DFT results

With PBE0-D3(BJ)//ωB97X-D3(BJ), we obtain for F⁻ formation from gaseous TaF$_2$(NH$_2$) by electron-induced ion-pair dissociation, leaving TaF(NH$_2$)⁺ (remark: not checked against measurements; a ground state's spin is unsure) a 0 K thermochemical threshold energy of 10.32 eV.